DFT results

Q: What does HSE06 ΔSCF on r2SCAN+rVV10 geometries give for an N atom (in C6H18HfN3; bonded to 2 C and Hf; one of 3 alike) of the adsorbed product of the step S-H* + Hf(NMe2)4 → S-Hf(NMe2)3* + HNMe2 on zinc-blende ZnS(110), with one H2S for each top Zn, a third of them split into SH and H (coverage 0.82 × 10¹⁴ cm⁻²) (remark: its lab check passed, but had no case like this; the surface is metastable, as it has a lower form; the product may have lower forms)?
A: The N 1s core ionization energy (relative to the vacuum level of the surface with no adsorbate, calibrated using one experimental peak) is 402.30 eV.

Task: estimate the r2SCAN result for an O atom (bonded to 2 In and 2 Zn; 3.09 Å from the defect) at an O vacancy (charge +2; the missing O was bonded to 2 In and 2 Zn; nearest metals Zn at 2.2 Å, In at 2.3 Å, In at 2.4 Å, Zn at 2.5 Å and Zn at 3.4 Å) in amorphous InGaZnO4 (remark: such values missed their lab check; a learned potential made the glass).
Answer: nuclear quadrupole coupling constant C_Q of ¹⁷O -2.92 MHz and EFG asymmetry parameter η 0.76

Task: estimate the HISS result for Pb on Hf's site in monoclinic HfO2 in P21/c (net spin 1 μB at charge -1 and 0 μB at charge -2) (remark: one charge is never the lowest (negative U); such values missed their lab check).
Answer: emission linewidth at 0 K for electron capture by the -1 charge state 0.62 eV

Task: estimate the r2SCAN+rVV10 result for the etch step (*Si)(*SiH)2SiH + NH3(g) → (*Si)(*SiH)SiH(NH2) + *SiH2 (NH3 breaking the Si-Si chain bond) on Si(110) with a single hydrogen atom chemisorbed on each first-layer silicon atom (1.25 nm² supercell) (remark: its k-points omit Γ, so the gap may be too wide).
Answer: vacuum-referenced highest occupied eigenvalue of the slab prior to the step -5.31 eV and LUMO level of the slab before the etch step (E_vac = 0) -3.23 eV

Q: What does scalar-relativistic PBE0 give for the isolated neutral Ge–Ag diatomic system (lowest-lying state found, central collision (b = 0), energy in the centre-of-mass frame) (remark: not checked against measurements)?
A: The closest-approach distance at 1000 eV is 0.631 Å and the closest-approach distance at 3000 eV is 0.4564 Å.

Q: What does LAK + Boltzmann transport with a constant mean free path give for In₃Te₄ in R3̄m (cell and coordinates from the r²SCAN meta-GGA) (remark: the same calculation in r2SCAN missed its lab check; without dispersion, so weakly bound layers or chains may lie too far apart; so anisotropic that a polycrystal's value can lie far from the mean)?
A: The effective carrier density derived from the magnitude of the averaged Hall coefficient at 295 K is 0.234 ×10²² cm⁻³ and the Hall mobility μ_H at 295 K per nanometer of mean free path is 6.14 cm2/V·s.

Q: What does PBEsol + a Boltzmann size-effect model give for Ca₂MgPd₂ in Immm (orientation-averaged, single crystal, diffuse surface scattering (p = 0)) (remark: not checked against measurements; its bulk resistivity comes from a calculation that missed its lab check)?
A: The thin-film resistivity at 295 K and 5 nm thickness is 20.3 μΩ cm, the thin-film resistivity at 295 K and 10 nm thickness is 14.0 μΩ cm, the thin-film resistivity at 295 K and 20 nm thickness is 10.5 μΩ cm and the thin-film resistivity at 295 K and 50 nm thickness is 8.23 μΩ cm.

Task: estimate the transition-state theory on rev-vdW-DF2//r2SCAN+rVV10 result for the reaction HfI4 → HfI3* + I* at a full inhibitor layer of ethanol (bound by EtOH → C2H5O* + ½ H2; 5.7 per nm²) on pristine Ru(0001) (A = 1.57 nm², P = 10 Pa) (remark: not checked against measurements; from a constrained structure, not a true saddle; includes a rearrangement of the surface; other bonds change too; the inhibitors move aside, over an unknown barrier; the top may be a constrained point on the way into the layer; with estimated vibrations).
Answer: Arrhenius activation energy referenced to the adsorbed state at 250 °C 1.27 eV, log10(k/s⁻¹) from the adsorbed state at 250 °C 1.1 and log10 of the probability of reaction per gas-surface collision at 250 °C -13.0

Q: What does HSE06//r2SCAN+rVV10 give for Si₀.₅Ge₀.₅(100)-(2×1) with one H per dimer atom, after taking up 4.9 HF per nm² (surface unit cell of 1.23 nm²) (remark: a rebuilt layer, which a real surface needn't reach; one random arrangement of the alloy; r2SCAN+rVV10 missed its lab check on level shifts)?
A: The energy of the slab's highest occupied electronic state, with the vacuum level at zero is -5.80 eV and the LUMO energy of the slab with respect to the vacuum level is -3.73 eV.

Q: What does binary-encounter-Bethe (BEB) theory on Hartree-Fock orbitals with an ωB97M-V threshold give for gaseous TiCp(OMe)2 (name: (cyclopentadienyl)dimethoxotitanium) (remark: not checked against measurements; Hartree-Fock's electronic state may differ from DFT's)?
A: The ionization rate constant K_iz for Maxwellian electrons at T_e = 2 eV is 1.4e-15 m³/s, the ionization rate constant K_iz for Maxwellian electrons at T_e = 3 eV is 7.4e-15 m³/s, the ionization rate constant K_iz for Maxwellian electrons at T_e = 5 eV is 3.6e-14 m³/s and the ionization rate constant K_iz for Maxwellian electrons at T_e = 10 eV is 1.6e-13 m³/s.

Q: What does DD-r2SCAN give for the F–vacancy complex (F_O–V_Zn) in zinc oxide (ground-state structure at each charge state q) (remark: not checked against measurements)?
A: The defect relaxation volume in charge state +1 at E_F = E_VBM is 8.3 Å^3, the relaxation volume in charge state +1 with the Fermi level at the conduction band minimum is 10.8 Å^3, the gradient of formation energy against tensile biaxial strain, (001) plane, charge +1, p-type limit (E_F at VBM) is -112 meV/%, the minimum ∂E_form/∂ε over orientations, uniaxial tension along [100] with lateral relaxation, charge state +1, Fermi level at E_v is -34 meV/% and the upper limit over orientations of the formation energy vs. tensile strain slope, uniaxial stress along [100], charge +1, Fermi energy at the valence band edge is -24 meV/%.

Q: What does PBEsol give for LaIrGe₃ in I4mm (cell and coordinates from the r²SCAN meta-GGA)?
A: The specific Sharvin conductance, (001) plane is 0.377 ×10¹⁵ S/m², the specific Sharvin conductance, (100) plane is 0.318 ×10¹⁵ S/m², the specific Sharvin conductance, (110) plane is 0.313 ×10¹⁵ S/m², the specific Sharvin conductance, (101) plane is 0.340 ×10¹⁵ S/m² and the specific Sharvin conductance, (111) plane is 0.323 ×10¹⁵ S/m².

Task: estimate the HSE06 result for a Si atom (bonded to 1 O at 1.66 Å and 3 Si at 2.36 to 2.42 Å; 0.8 Å into the Si0.75Ge0.25 from the interface) in a stack of SiO₂/strained-Si₀.₇₅Ge₀.₂₅(001) (in-plane lattice constant of Si) (remark: one small model of the interface; the alloy is an ordered stand-in).
Answer: net charge on Si from ground-state IAO population analysis 0.59 e

Q: What does a collision-limit estimate on CCSD(T)//PBE0-D3(BJ) give for the gas-phase reaction GeF(OH)3 → GeF(OH)2 + OH (remark: not checked against measurements)?
A: The upper bound on log10(k∞/s⁻¹) at 200 °C is -31.4, the upper bound on log10(k∞/s⁻¹) at 300 °C is -22.9 and the upper bound on log10(k∞/s⁻¹) at 400 °C is -16.8.

Q: What does RPBE give for a regular Al-O bond near the interface of amorphous Al2O3 on amorphous InGaZn4O7 (2.9 Å into the amorphous Al2O3 from interface 1, total charge 0, reaction: Al-O + H2O → Al-OH + H-O) (remark: one path at one site in one model; the bonds that change differ from those named; more than one step, with one saddle converged; not checked against measurements)?
A: The E_TS relative to neutral site + H₂O(g) is 2.49 eV.

Q: What does PBE0-D3(BJ)/SMD//B3LYP-D4 with no outer waters give for the aqueous conversion of [Bi(NH3)2(H2O)6]³⁺ (dodecahedral, singlet) to [Bi(NH3)2(H2O)4]³⁺ (pentagonal pyramidal, singlet) (balancing H2O in the liquid state) (remark: not checked against measurements)?
A: The standard ΔG at 25 °C is 3.7 kJ mol⁻¹.